Computed values

HSE06 run on perovskite bismuth indate in Pna21 (remark: without LO-TO splitting) finished: highest zone-center phonon frequency = 607 cm-1
r²SCAN run on LiBa2RuO6 (lithium barium ruthenium oxide) in Fm-3m finished: bulk modulus = 96 GPa
r²SCAN run on rocksalt zirconium nitride in Fm-3m finished: density = 7.25 g/cm³, energy above competing phases = 16 meV/atom, cohesive energy = 7.18 eV/atom, states at Fermi level = 0.32 per eV per atom; vs expt.: density 7.18 g/cm³, cohesive energy 7.25 eV per atom (NaCl type)
r²SCAN run on Ca3Nb2O8 (calcium niobium oxide) in I41/a, (121) face (remark: perhaps lowered by a distortion) finished: surface energy = 0.78 J/m2
ensemble Monte Carlo (on r2SCAN's valleys corrected by HSE06) run on defect chalcopyrite zinc thiogallate finished: fall of the electrons' velocity between the field of its maximum and twice that field = 23 %, maximum drift velocity of electrons = 1.591 10⁷ cm/s, field at which electrons reach 90% of their maximum velocity = 65 kV/cm, electron mobility along the field by Monte Carlo = 360 cm²/(V s), field at the electrons' peak velocity = 89 kV/cm, mean energy of electrons at 100 kV/cm = 0.291 eV
r²SCAN run on Heusler Rh2CuSn finished: resistivity at 300 K of a square wire 8 nm wide in r2SCAN = 26.8 μΩ cm
Boltzmann equation in r2SCAN run on Mg3Ga2Se6 (magnesium gallium selenide) in C2, temperature: 300 finished: mean lattice thermal conductivity in r2SCAN at 300 K = 6.54 W/(m K), lattice thermal conductivity in its worst direction at 300 K by the Boltzmann equation in r2SCAN = 5.64 W/(m K), ratio of the best direction's lattice thermal conductivity to the worst's at 300 K by the Boltzmann equation in r2SCAN = 1.35, mean width of the phonons, as a share of their frequency, in r2SCAN at 300 K = 0.8 %, share of the lattice thermal conductivity that is tunnelling between modes at 300 K by the Boltzmann equation in r2SCAN = 1.32 %
the Bethe-Salpeter equation for an X-ray absorption spectrum (on r2SCAN's bands) run on CuPN2 in I-42d finished: cross-section at the first peak of the N K edge by the Bethe-Salpeter equation = 3.34 Mb
r²SCAN run on CuBe2GaS4 in I-4 finished: density = 3.55 g/cm³, energy above competing phases = 16 meV/atom, cohesive energy = 4.22 eV/atom
r²SCAN run on AcPtAl intermetallic in Pnma finished: density = 10.26 g/cm³, energy above competing phases = 85 meV/atom, cohesive energy = 5.29 eV/atom, states at Fermi level = 0.61 per eV per atom
LDA run on GaSn2Bi intermetallic in I-42d finished: density = 6.62 g/cm³, energy above competing phases = 77 meV/atom, states at Fermi level = 0.13 per eV per atom
DD-r2SCANH run on NiSi3P4 in I-42m finished: calculated band gap = 0.73 eV